DFT results

amorphous SiO$_2$ slab bearing 4.1 OH per square nanometer of surface, band of the rock of CH3 bonded to Si (the highest in wavenumber of 3 such; 2 modes per cell) at the reacting site after the step O-H* + SiMe3(NC4H8) → O-SiMe2(NC4H8)* + CH4, 1.5 nm² per periodic cell
functional: r2SCAN+rVV10
remark: not checked against measurements; one small patch, and a learned potential made the glass; the product may have lower forms
infrared band strength per cell for out-of-plane polarisation: 30 km/mol

amorphous In-Ga oxide (In:Ga = 3:1), In atom (bonded to 6 O; 3.07 Å from the defect) at an O vacancy holding two H (charge +2; as one H on metal and a hydroxyl; the missing O was bonded to 3 In and 1 Ga; nearest metals In at 2.1 Å, Ga at 2.2 Å, In at 2.2 Å, In at 2.5 Å and In at 3.4 Å)
functional: LAK on r2SCAN geometries
remark: such values missed their lab check, which had only other elements; a learned potential made the glass
¹¹⁵In NQCC (C_Q): -189 MHz

monoclinic zirconia, niobium incorporated on the zirconium sublattice adjacent to carbon incorporated on the oxygen sublattice, charge 0, spin 1/2, on the O site with 4 Zr at a mean 2.21 Å, about C1 symmetry, nucleus: Zr with 6 O at 2.04 to 2.29 Å and 1 C at 2.38 Å, 2.38 Å from the atom with the most spin
functional: PBEsol on HSE06 geometries
remark: this charge is never the stable one
net spin within the atom's Voronoi cell: 0.067 electrons

β-gallium oxide, antimony incorporated on the gallium sublattice, charge +1, spin 1/2, on the Ga site with 6 O at a mean 2.00 Å, about Cs symmetry, nucleus: O with 2 Ga at 1.85 Å and 1 Sb at 2.07 Å, 2.07 Å from the atom with the most spin
functional: r2SCAN on HSE06 geometries
remark: this charge is never the stable one; in a test radical the isotropic part was over 25% off the all-electron value
a$_{iso}$(¹⁷O): -153 MHz
¹⁷O anisotropic hfi parameter (A∥ − a)/2: -12.8 MHz

reaction Si2Cl6* → 2 SiCl3* on Co/Si-terminated CoSi(100) precovered with 1.9 (Cp) per nm², slab cell with a surface area of 1.56 nm²
functional: harmonic transition-state theory on optB88-vdW//rev-vdW-DF2
remark: the same calculation in rev-vdW-DF2 missed its lab check on clean surfaces' barriers; the barrier may be far too high, as the path may not begin at the reactant's lowest pose; may be too fast, as any rise to the separated fragments isn't counted
log10(k$_f$/s⁻¹) at 200 °C: -2.7
log10(k$_f$/s⁻¹) at 300 °C: 0.0
log10(k$_f$/s⁻¹) at 400 °C: 1.9
log10(reaction probability per collision from the gas) at 300 °C, site blocking by the layer ignored: -0.3

β-phase Si$_3$N$_4$ (0001) surface functionalized with fluorine at 6.0 atoms/nm² and NH at 6.0 groups/nm², etch step (*N)2(*NH)SiF + H2O(g) → (*N)(*NH)SiF(OH) + *NH (H2O breaking the Si-N back bond (to *N)), A$_{cell}$ = 1.50 nm²
functional: r2SCAN+rVV10
remark: this method missed its lab check on barriers
E$_a$ (from the adsorbed state): 1.74 eV
barrier height relative to the separated reactants: 1.29 eV
ΔE‡_rev: 0.63 eV

planar-constrained hexagonal h-AlN with 8.33% of the cations replaced by Y, lattice-matched in plane to wurtzite (0001), biaxially strained by +1%, one SQS supercell (Al$_{44}$Y$_4$N$_{48}$)
functional: r2SCAN+rVV10
crystal volume per cation-sublattice site: 19.75 Å^3
c/a lattice parameter ratio: 1.395
mean in-plane stress (tensile positive): -23.6 GPa

wurtzite GaN in P63mc, B on Ga's site next to interstitial Be, charge +2, Cs symmetry, atom: the defect's Be, with 4 N, 1 B and 3 Ga as neighbours
functional: r²SCAN
largest principal self-force constant with all other atoms frozen: 17.9 eV/Å²
on-site IFC (intermediate axis, other atoms fixed): 14.5 eV/Å²
on-site force constant along the softest direction (all other atoms fixed): 6.07 eV/Å²

reaction AlH(N(CH3)3)* → AlH* + N(CH3)3* on Al/Cu-terminated η2-CuAl(001) (axes b < c < a)
functional: RPBE//rev-vdW-DF2
activation energy from the adsorbed reactant: 0.63 eV

amorphous oxide with a metal composition of In:Ga:Zn = 1:3:6, nearest metal to an H on metal at an O vacancy holding two H (charge 0)
functional: LAK ΔSCF on r2SCAN geometries
remark: not checked against measurements; a learned potential made the glass
average Zn 2p binding energy shift for 7 sites occupied by Zn, with respect to the Zn average in the defect-free film: 0.44 eV
lowest Zn 2p chemical shift from the mean zinc binding energy in the defect-free film (7 sites where the atom is zinc): 0.12 eV
highest Zn 2p core-level shift among 7 Zn sites, relative to the mean Zn 2p binding energy of the defect-free film: 0.88 eV
1-sigma scatter of the Zn 2p core-electron binding energy shift (ΔCEBE) across 7 sites where the atom concerned is zinc: 0.31 eV

gas-phase proton-transfer reaction ZrCl$_3$I + HI → ZrCl$_2$I$_2$ + HCl
functional: ωB97X-D3(BJ)
entropy of the singlet transition state relative to the separated reactants at 298 K and 1 bar: -138.9 J/(mol K)
ΔE$_{ZPE}$ (singlet TS minus separated reactants): -2.8 kJ mol⁻¹

pristine α-Al$_2$O$_3$(0001), ligand transfer O* + TiF4 → O-TiF3* + F*, which hands F to a top Al atom (originally bonded to 3 O), 1.37 nm² slab cell
functional: r2SCAN+rVV10
product-state length of the new F-Al bond: 1.65 Å
product-state length of the new Ti-O bond: 2.00 Å